crystal  system  theory  remark  result
F_i in a-In-Ga-Zn-O (In:Ga:Zn = 10:1:1)  mean over 3 sites with 2 In + 1 Zn around the defect's anion  HSE06  a learned potential made the glass; not checked against measurements; a lower hop is often missed; one hop doesn't show how mobile it is; the sites that gave a value needn't be typical  lowest single-hop migration barrier of F, charge -1 1.00 eV
an O vacancy in amorphous In-Al oxide (In:Al = 2:1)  mean over sites  DD-PBE0  a learned potential made the glass; not checked against measurements; in r2SCAN it would probably ionise first at most sites; a larger cell would probably lower r2SCAN's barrier at most sites  lowest single-hop barrier, charge 0, vacancy moving 1.60 eV
missing oxygen atom in amorphous In-Mg oxide with an In-to-Mg atomic ratio of 5:1  9 sites averaged, 3 In and 1 Mg around the O site  HSE06  a learned potential made the glass; not checked against measurements  lowest single-hop barrier, charge +2, vacancy moving 0.65 eV
O interstitial in an amorphous In-Ga mixed oxide (In:Ga = 1:2 by moles of metal)  avg. over sites  DD-PBE0  a learned potential made the glass; not checked against measurements; it may sooner change its charge at most sites; a lower hop is often missed  lowest single-hop barrier (charge 0, the O-O bond passes to another pair of O) 1.59 eV
O vacancy filled by one H in amorphous SnO2  avg. over sites  HSE06 (relaxed in HSE06)  a learned potential made the glass; not checked against measurements; in r2SCAN it would probably ionise first at some sites  lowest saddle-point energy relative to the metal-bound H state for a single hop to a hydroxyl, q = +1 0.84 eV; lowest single-jump barrier, M–H → M′–H, charge +1 1.57 eV
H interstitial in an amorphous In-Sb mixed oxide (In:Sb = 5:1 by moles of metal)  avg. over sites  HSE06 (relaxed in HSE06)  a learned potential made the glass; not checked against measurements; in r2SCAN it would probably ionise first at some sites  lowest single-jump barrier, M–H → M′–H, charge -1 0.55 eV
H interstitial in an amorphous In-Ge mixed oxide (In:Ge = 5:1 by moles of metal)  avg. over sites  HSE06  a learned potential made the glass; not checked against measurements; in r2SCAN it would probably ionise first at some sites  lowest single-jump barrier, M–H → M′–H, charge -1 0.80 eV
H_i in a-In-Mg-Zn-O (In:Mg:Zn = 3:1:2)  avg. over sites  HSE06 (relaxed in HSE06)  a learned potential made the glass; not checked against measurements; in r2SCAN it would probably ionise first at some sites  lowest single-jump barrier, M–H → M′–H, charge -1 0.74 eV
O_i in a-In-Ga-Zn-O (In:Ga:Zn = 3:2:1)  avg. over sites  DD-PBE0  a learned potential made the glass; not checked against measurements; it may sooner change its charge at some sites; a lower hop is often missed  lowest single-hop barrier (charge -2, the spare oxide ion moves on) 0.79 eV
F_i in a-In-Ga-Zn-O (In:Ga:Zn = 1:3:2)  avg. over sites  HISS  a learned potential made the glass; not checked against measurements; a lower hop is often missed; one hop doesn't show how mobile it is  lowest single-hop migration barrier of F, charge -1 1.25 eV
H interstitial in an amorphous Ga-Zn mixed oxide (Ga:Zn = 1:1 by moles of metal)  averaged across 9 hydroxyl sites whose O is coordinated to 1 Ga and 2 Zn  HSE06  a learned potential made the glass; not checked against measurements  Em,min for one proton hop to another O, q = +1 0.62 eV
substitutional fluorine impurity (F_O) in an amorphous oxide of In and Zn in the atomic ratio 1:2  mean over 5 sites with 1 In + 2 Zn around the defect's anion  HSE06  a learned potential made the glass; not checked against measurements; a lower hop is often missed; one hop doesn't show how mobile it is  lowest single-hop migration barrier of F, charge +1 1.17 eV
H_i in a-In-Hf-Zn-O (In:Hf:Zn = 3:1:2)  avg. over sites  r2SCAN  a learned potential made the glass; not checked against measurements; in r2SCAN it would probably ionise first at some sites  lowest single-jump barrier, M–H → M′–H, charge -1 0.95 eV; lowest saddle-point energy relative to the metal-bound H state for a single hop to a hydroxyl, q = -1 1.05 eV
Cl interstitial in an amorphous Ga-Zn mixed oxide (Ga:Zn = 2:1 by moles of metal)  avg. over sites  r2SCAN  a learned potential made the glass; not checked against measurements; a lower hop is often missed; one hop doesn't show how mobile it is  lowest single-hop migration barrier of Cl, charge -1 1.27 eV